DFT results

Within LDA, a nanosheet of ordered Sb2Se0.5Te2.5 (space group P2/m) (2 layers) is found to have an E_vac − E_CBM of 4.42 eV.
ordered Sc0.5Al0.5N (space group P3m1) was studied in PBE, where its ΔE_f equals -1.44 eV atom⁻¹.
Ir2Se3(010) (space group Pbcn) (6.3 Å film) was studied in PBEsol, where its mean nearest-neighbour (NN) spacing equals 2.408 Å, its film thickness (nucleus to nucleus) equals 5.652 Å and its shortest interatomic distance equals 2.372 Å.
A neutral nickel vacancy defect (Vac_{Ni}) (site 4 of 5) in Ni7Co2Mn3 (space group P2/m) (24-atom cell) was studied in r²SCAN, where its average displacement of first-nearest-neighbor atoms away from the defect site equals -0.013 Å and its displacement d_max of the most displaced host atom equals 0.097 Å.
Within MACE-MPA-0 (machine-learned potential), RuTaTi2O8 (space group Immm) (remark: doubtful: the cell and its end members may not have kept one structure) is found to have an energy relative to the composition-weighted average of TiRuO4 and TiTaO4 in their Cmmm forms of -94.66 meV atom⁻¹.
Within LDA, EuS(001) (space group Fm-3m) (11.4 Å film) is found to have a maximum site-projected spin moment of 6.745 μB.
Al5InN6 (space group Cm) was studied in HSE06@PBE, where its calculated widest DOS gap near the Fermi level E_F equals 3.910 eV and its calculated ε(lowest unoccupied) − ε(highest occupied) equals 3.910 eV.
CoNiCu (space group I4mm) was studied in PBE, where its net magnetization equals 0.74 μB/atom.